DFT results

LiKSe (space group P4/nmm, no. 129) by HSE06 → calculated band gap 3.54 eV